Computed values

TlK2AsCl6 (space group R3), Sr_{K} defect (site 1 of 2), site fraction 1/6
functional: WC
remark: doubtful: it includes the strain energy of another functional's geometry
ΔE_sub: -0.49 eV

Cd4HgZnTe6 (space group R3), neutral Hg-on-Te antisite (next to 3 Cd and 1 Zn), 24-atom cell, from the pure elements
functional: DFT (PBEsol)
E_f: 2.32 eV

TiZrSb2 (space group P21), (001) surface, 11.0 Å slab
functional: r2SCAN+SOC
γ_surf: 1.40 J/m2

Ga3AlSeTe5 (space group Cm), (010) surface, 6.2 Å film
functional: HSE06 hybrid DFT
mean NN distance: 2.482 Å
geometric slab thickness excluding atomic radii: 6.420 Å
shortest interatomic contact: 2.335 Å

KI2 (space group C2/m)
functional: MACE-MPA-0 (machine-learned potential)
cell volume per atom: 54.4 Å3/atom

Ga2InN3 (space group Pmn21), Cd_{In} defect, site fraction 1/4
functional: DFT (PBEsol)
remark: doubtful: the k-mesh, or the interpolation on it, may be too coarse
net spin magnetization integrated over the cell: 0.475 μB
maximum site-projected spin moment: 0.086 μB

SnAgLu, film, in (10-10) orientation,, approximately 8 Å thick, with Li on the outermost Ag sites
functional: DFT (PBEsol)
mean NN distance: 2.862 Å
z_max − z_min of the atomic positions: 7.442 Å
first-neighbor distance from a substitutional site to the film's host atoms: 2.851 Å

MoTaS3Se (space group Cm), 2D slab, 2-layer stack
functional: HISS
average DOS within approximately ±0.2 eV of the Fermi level: 0.299 states/eV per atom